At the r²SCAN+rVV10 level, the reaction [C2H3O2]* + Hf(NMe2)4 → NMe2* + [C2H3O2]Hf(NMe2)3* (Hf(NMe2)4 = tetrakis(dimethylamido)hafnium) at a full inhibitor layer of acetic acid (bound by AcOH + OH* → C2H3O2* + H2O; 5.4 per nm²), less one molecule per cell, on amorphous Al2O3 with 7.2 OH per nm² (1.11 nm² cell) (remark: one patch of a glass that a learned potential made; the reference layer relaxed to a lower form; the slab has a lower form) shows a transition-state Bader charge of the reacting Al atom of 2.58 e, a transition-state Bader charge of the reacting O atom of -1.39 e, a transition-state Bader charge of the reacting Hf atom of 2.47 e and a transition-state Bader charge of the reacting N atom of -1.26 e. According to r2SCAN, a boron interstitial defect (B_i) in monoclinic hafnium dioxide (net spin moment: 0 μB for charge +1, 1 μB for charge 0) (remark: one charge is never the lowest (negative U); this method missed its lab check) has a (+/0) charge transition level above the VBM of 4.15 eV and a donor ionization energy (+/0) of 0.44 eV. According to r2SCAN, a substitutional tungsten atom (W_Ti) in titanium (Ti) in P63/mmc (remark: not checked against measurements) has an E_sol(W) vs. bulk W of 0.82 eV. At the B2GP-PLYP-D3(BJ)//ωB97X-D3(BJ) level, the gas-phase dissociative electron attachment e⁻ + PtCp(OH) → Pt(OH)⁻ + Cp (remark: not checked against measurements) shows a thermochemical threshold at 0 K of 1.82 eV. At the LAK on r²SCAN geometries level, an O atom (neighbours Ga at 1.85 Å (which has 4 O), Ga at 1.86 Å (3 O), In at 2.16 Å (5 O); 2.89 Å from the defect) at an O vacancy (charge +1; the missing O was bonded to 3 Ga; nearest metals Ga at 2.0 Å, Ga at 2.0 Å, Ga at 2.4 Å, In at 3.4 Å and Ga at 3.7 Å) in amorphous InGaO_x (In/Ga = 1/1) (remark: not checked against measurements; a learned potential made the glass; it may ionize in a larger cell; this form is never the stable one in HSE06) shows a ¹⁷O isotropic hyperfine coupling constant of -95.0 MHz, a principal ¹⁷O hyperfine coupling constant of smallest magnitude of -87.0 MHz, a ¹⁷O hyperfine coupling Ayy (intermediate-magnitude principal value) of -87.0 MHz and a largest-magnitude principal value of the ¹⁷O hyperfine tensor of -111 MHz. According to RPBE//r²SCAN+rVV10, the reaction N(surface) + 3/2 F2(g) → 3 F(surface) + 1/2 N2(g) on AlN(10-10) from a bare start, with 2.2 N per nm² substituted, each by 3 F (in-plane supercell area: 0.93 nm2) (remark: not checked against measurements) has an average ΔE of reaction over the coverage range from zero to the present coverage of -13.11 eV. At the ωB97M-V//PBE0-D3(BJ) level, the gas-phase reaction SiPh(OMe)3 + H2O → Si(OH)(OMe)3 + C6H6 (remark: not checked against measurements) shows a ΔH(298 K) of reaction of -104.1 kJ mol⁻¹, a reaction Gibbs free energy at 298 K and 1 bar of -106 kJ mol⁻¹, a reaction Gibbs free energy at 500 K and 1 bar of -109 kJ mol⁻¹ and a reaction Gibbs free energy at 700 K and 1 bar of -112 kJ mol⁻¹. At the r2SCAN level, wurtzite AlN with Ca on 16.7% of the cation sites and Ti on 16.7% of the cation sites ((0001) film at -2% biaxial strain, one quasi-random Al32Ca8Ti8N48 cell, single domain) (remark: the same calculation in r2SCAN+rVV10 missed its lab check) shows an effective piezoelectric coefficient d33,f of a clamped film along the film normal of 3.68 pm/V.